With r2SCAN, we obtain for a substitutional Se impurity at the O site (Se(O)) in indium gallium zinc oxide InGaZnO4 (space group No. 10) (Ga and Zn ordered in rows, charge +2, on the O site with 2 Ga at 1.90 Å and 2 Zn at 1.99 to 2.34 Å, atom: Zn with 3 O at 1.84 to 2.01 Å and 1 Se at 2.32 Å, 2.3 Å from the defect) a Bader charge of Zn (ground state) of 1.19 e and a change in the Bader charge of Zn (from the perfect crystal) of -0.14 e.

Calculations on a Si vacancy near the interface of pseudomorphic Si0.75Ge0.25 on Si(001) (0.7 Å into the Si0.75Ge0.25 from interface 1, at a site bonded to 1 Ge + 3 Si) with HISS (remark: one site in one model; shallow levels aren't counted) yield a stable charge with the Fermi level at the VBM of Si0.75Ge0.25 of 1 e and a stable charge with the Fermi level at the CBM of Si0.75Ge0.25 of -2 e.

With LAK on r2SCAN geometries, we obtain for a Zn atom (bonded to 4 O; 3.71 Å from the defect) at interstitial H (charge -1; as H on metal; nearest metals Zn at 1.7 Å, In at 2.0 Å, Ga at 2.9 Å, Zn at 2.9 Å and Zn at 3.2 Å) in amorphous mixed oxide of indium, gallium and zinc in the atomic proportions 3:1:2 (remark: such values missed their lab check; a learned potential made the glass; usually not the lowest form at this charge) a quadrupole coupling C_Q of ⁶⁷Zn of 16.0 MHz.

With r2SCAN+rVV10, we obtain for an MFM capacitor at V = 0 (film: Pca21 ZrO2 (001), both electrodes: WN (0001) with N termination) (8 cation planes thick, NiAs-type WN strained to fit the film, abrupt single-domain model, polarization counted from cubic fluorite, at the interface that the polarization points away from) (remark: not checked against measurements; the electrode is strained by up to 6.8%; an electrode reconstructed) a distance from the film's outermost cations to the electrode's first plane of 3.81 Å, a buckling of the electrode's first plane of 0.24 Å, a Bader charge of the nearer half of the electrode of 2.67 e/nm², a mean Bader charge of the film's outermost O of -1.23 e and a greatest height of the film's O beyond its outermost cations of 1.31 Å.

With r2SCAN+SOC + Boltzmann transport with a constant mean free path, we obtain for the lanthanum nickel carbide La2Ni5C3 (space group No. 127) (r2SCAN structure) (remark: the same calculation in r2SCAN missed its lab check) an apparent carrier density from the size of the mean Hall coefficient at 295 K of 0.157 ×10²² cm⁻³ and a Hall mobility at 295 K per nm of mean free path of 4.65 cm²/(V s).

Calculations on one Ru atom on free-standing monolayer 1H-TaS2 with two S vacancies, one in each face and as close as they can be with rev-vdW-DF2 (remark: not checked against measurements) yield a barrier to pass through the sheet from where it lands of 2.09 eV.

With PBEsol, we obtain for a (110) superlattice of rock-salt MgO and CaO (1 and 1 cation planes in turn, stress-free, space group P4/mmm, pseudocubic axes a ≤ b, single domain at 0 K and fixed strain) (remark: not checked against measurements; r2SCAN+rVV10 misses the rise in permittivity seen in real (Be,Mg)O films) a permittivity between fields of ±1 MV/cm (normal to the layers) of 34.2, a polarization induced by 1 MV/cm (normal to the layers) of 2.94 μC/cm² and an energy density stored at 1 MV/cm (normal to the layers) of 1.49 J/cm³.

With PBE0-D3(BJ)//ωB97X-D3(BJ), we obtain for gaseous LaBr2⁻ (singlet, anion of: lanthanum dibromide) an electronic energy of the triplet relative to the singlet of 0.03 eV.

With r2SCAN, we obtain for a substitutional S impurity at the C site (S(C)) in 4H-SiC (space group No. 186) (in its lowest form at each charge) (remark: not checked against measurements) a relaxation volume (charge +2, Fermi level at the valence band top) of 9.9 Å³, a relaxation volume (charge +2, Fermi level at the conduction band bottom) of 10.6 Å³, a slope of the formation energy with tensile biaxial strain in the (001) plane (charge +2, Fermi level at the valence band top) of -327 meV/% and a slope of the formation energy with tensile strain under uniaxial stress along [100] (charge +2, Fermi level at the valence band top) of -131 meV/%.

With r2SCAN-D4//ωB97X-D3(BJ), we obtain for the production of OAc⁻ plus ZnCl by dissociative attachment of a free electron to vapor-phase ZnCl(OAc) (remark: not checked against measurements) a thermochemical threshold energy at 0 K of 1.15 eV.

Calculations on the reaction C2H6* → 2 CH3* on Ru(0001) with rev-vdW-DF2 (remark: this method missed its lab check) yield an activation barrier from the adsorbed reactant of 2.03 eV and an energy of the transition state relative to the gas-phase reactant of 1.76 eV.

Calculations on the reaction SnOBr(g) + e⁻ → SnBr(g) + O⁻(g) with ωB97M-V//ωB97X-D3(BJ) (remark: not checked against measurements) yield a thermochemical threshold energy at 0 K of 1.88 eV.

With B3LYP-D4/C-PCM, we obtain for the third transition state in the aqueous cleavage of the Si-O bond of Si(OH)2-O in the ring Si(OH)2O(SiH2O)4 (a cluster model of SiO2) by acid hydrolysis with H3O⁺ (3 further explicit waters, etchant at 1 mol/L, associative path; at this point: Si-O breaks and 2 H transfers) a Si-O distance (bond to the leaving group) of 2.004 Å and a magnitude of the imaginary frequency of 532 cm-1.

With ωB97M-V//ωB97X-D3(BJ), we obtain for the gas-phase dissociative ionization e⁻ + PMe2(NHMe) → PMe(NHMe)⁺ + CH3 + 2 e⁻ (remark: not checked against measurements) a thermochemical threshold energy at 0 K of 9.31 eV.

With RPBE, we obtain for Σ3 (44-5)/(-2-27)[1-10] asymmetric tilt grain boundary in fcc Ir (remark: not checked against measurements) a work of separation of 3.71 J/m².

With harmonic transition-state theory on r2SCAN+rVV10//rev-vdW-DF2, we obtain for SiClOH* → OH* + SiCl* on Si-terminated Mo3Si(110) (remark: the same calculation in rev-vdW-DF2 missed its lab check on barriers) a log10 of the forward rate constant in s⁻¹ (200 °C) of 8.3, a log10 of the forward rate constant in s⁻¹ (300 °C) of 9.1, a log10 of the forward rate constant in s⁻¹ (400 °C) of 9.7 and a log10 of the backward rate constant in s⁻¹ (300 °C, per site at unit coverages) of 9.9.

With HISS, we obtain for N on O's site in amorphous In2O3 (at an O site originally bonded to In at 2.15 Å, In at 2.17 Å, In at 2.20 Å, In at 2.33 Å, Fermi level at the conduction band minimum, against ½N2 and ½O2) (remark: a learned potential made the glass; not checked against measurements, and a related check on crystals missed; a single hole may be bound too weakly; one site in one model) a formation energy (charge 0) of 4.68 eV.

Calculations on B2H6 adsorbed on amorphous SiO2 with a methylated surface, used as a model of SiOCH, having 2.8 Si-CH3 and 1.4 OH per square nanometer (1.45 nm² cell, gas at 10 Pa) with transition-state theory on optB88-vdW//r2SCAN+rVV10 (remark: not checked against measurements; one patch of a glass that a learned potential made; the slab may have a lower form) yield a log10 of the equilibrium fractional coverage by the intact molecule, ignoring reactions (250 °C) of -5.9.

With rev-vdW-DF2, we obtain for adsorbed CH2NH2 on Co/Si-terminated CoSi(100) a shortest bond from adsorbate C to surface Si of 1.95 Å, a shortest bond from adsorbate N to surface Co of 2.02 Å, a C-H bond length within the adsorbate of 1.10 Å, a C-N bond length within the adsorbate of 1.50 Å and a N-H bond length within the adsorbate of 1.02 Å.

With rev-vdW-DF2, we obtain for an ordered monolayer of the thiol C12H10S (R-SH → RS* + ½ H2, R = biphenyl-4-yl) on clean W(110) (4.04 molecules per nm², 2 per cell) (remark: not checked against measurements) a reaction energy per molecule (from the uncoated surface and the gas, negative if favourable) of -3.07 eV, a reaction energy per area (from the uncoated surface and the gas, negative if favourable) of -12.4 eV/nm² and a work function of the uncoated surface of 5.07 eV.

With HSE06-D3(BJ)//r2SCAN+rVV10 with a CCSD(T) cluster correction, we obtain for the reaction Si3H8(g) → SiH(SiH3)2* + H* (dissociative adsorption) at two bonded surface atoms (bare Si and bare Si) on otherwise hydrogen-terminated Si(110) surface (1.25 nm² cell) (remark: not checked against measurements) an adsorption energy before reaction (negative if bound) of -0.65 eV and a reaction energy (from the separated reactants to the product) of -2.66 eV.

With r2SCAN+rVV10, we obtain for w-GaN:Y with Y at 33.3% of cation sites ((0001) film at 0% biaxial strain, one quasi-random Ga32Y16N48 cell, single domain) a clamped-ion piezoelectric constant e33 of -0.80 C/m², an internal-strain part of the piezoelectric constant e33 of 2.68 C/m² and a clamped-ion elastic constant C33 of 335 GPa.

With transition-state theory on r2SCAN+rVV10, we obtain for the reaction SiH4(g) → SiH3* + H* (dissociative adsorption) at the two atoms of one dimer (bare Si and bare Si) on clean Si(001)-2×1 with one Sb atom at the nearest top-layer site of the same type, not bonded to the site (2.36 nm² cell) (remark: this method missed its lab check on barriers) a log10 of the rate constant of crossing the barrier in s⁻¹ (from the adsorbed state, 800 °C) of 11.0 and a log10 of the rate constant of crossing the barrier in s⁻¹ (from the adsorbed state, 1000 °C) of 11.1.

Calculations on a Ga atom (neighbours O at 1.79, 1.86, 1.93 and 1.96 Å; nearest metal Ga at 3.11 Å; 3.97 Å from the defect) at an O vacancy holding one H (charge 0; as H on metal; the missing O was bonded to 2 Ga and 2 Zn; nearest metals Zn at 1.7 Å, Ga at 2.1 Å, Zn at 2.4 Å, Ga at 2.5 Å and Ga at 3.5 Å) in non-crystalline Ga-Zn oxide of metal composition Ga:Zn = 2:1 with LAK on r2SCAN geometries (remark: not checked against measurements; a learned potential made the glass; the isotropic part lacks core polarization; this form is never the stable one in HSE06) yield an isotropic ⁶⁹Ga hyperfine coupling of 89.0 MHz, a principal ⁶⁹Ga hyperfine value (smallest in size) of 86.0 MHz, a principal ⁶⁹Ga hyperfine value (middle in size) of 86.0 MHz and a principal ⁶⁹Ga hyperfine value (largest in size) of 97.0 MHz.

Calculations on Mn substituting for Mo in free-standing monolayer 2H-MoTe2 with HSE06 (remark: such values missed their lab check) yield a transition level above valence band (+1/0) of 0.41 eV, a transition level below conduction band (+1/0) of 1.16 eV, a transition level relative to the vacuum level (+1/0) of -4.81 eV, a transition level above valence band (0/-1) of 0.94 eV, a transition level below conduction band (0/-1) of 0.63 eV and a transition level relative to the vacuum level (0/-1) of -4.27 eV.

Calculations on the second transition state in the aqueous cleavage of the Al-N bond of Al(OH)2(H2O)-NHAl(OH)2(H2O) (a cluster model of AlN) by HO2⁻ (keeping its O-O bond) (3 further explicit waters, etchant at 1 mol/L, a path on which the metal first binds the new group; at this point: Al-N breaks) with B3LYP-D4/C-PCM yield a Al-N distance (bond to the leaving group) of 3.057 Å and a magnitude of the imaginary frequency of 102 cm-1.

With PBE0-D3(BJ)//ωB97X-D3(BJ), we obtain for the electron-attachment-induced fragmentation of vapor-phase SiOBr into SiBr⁻ and neutral O (remark: not checked against measurements) a thermochemical threshold energy at 0 K of 4.07 eV.

With scalar-relativistic r2SCAN, we obtain for a neutral Ni atom interacting with a neutral Os atom in vacuum (lowest electronic state found, classical scattering by the repulsive part of the potential, by centre-of-mass energy) (remark: not checked against measurements) a momentum-transfer cross section (at 100 eV) of 4.05 Å², a momentum-transfer cross section (at 300 eV) of 2.69 Å², a momentum-transfer cross section (at 1000 eV) of 1.58 Å² and a momentum-transfer cross section (at 3000 eV) of 0.894 Å².

With optB88-vdW//rev-vdW-DF2, we obtain for atomic H adsorbed on Rh(111) precovered with 1.3 (Cp) per nm² (1.57 nm² cell) (remark: the same calculation in rev-vdW-DF2 missed its lab check on clean surfaces) a formation energy (against H2(g)) of -0.46 eV.

With DD-PBE0 on HSE06 geometries, we obtain for interstitial N in beta-Ga2O3 (space group C2/m) (charge +2, spin 1/2, about C1 symmetry, nucleus: Ga with 6 O at 1.89 to 2.21 Å, 2.78 Å from the atom with the most spin) (remark: the isotropic part lacks core polarization) an isotropic ⁶⁹Ga hyperfine coupling a of 35.1 MHz and an axial ⁶⁹Ga hyperfine coupling b (A∥ = a + 2b) of 1.98 MHz.

With PBEsol, we obtain for perovskite SrHfO3 ((001) film at 0% biaxial strain, space group Pnma) (remark: not checked against measurements) a strain energy relative to the stress-free cell of 0.0 meV per formula unit and a mean in-plane stress (positive if tensile) of 0.1 GPa.

Calculations on the gas-phase reaction HfH(OMe)3 → HfH(OMe)2 + OMe with a collision-limit estimate on PBE0-D3(BJ) (remark: not checked against measurements) yield a log10 of an upper bound on the high-pressure rate constant in s⁻¹ (200 °C) of -35.5, a log10 of an upper bound on the high-pressure rate constant in s⁻¹ (300 °C) of -25.9 and a log10 of an upper bound on the high-pressure rate constant in s⁻¹ (400 °C) of -19.1.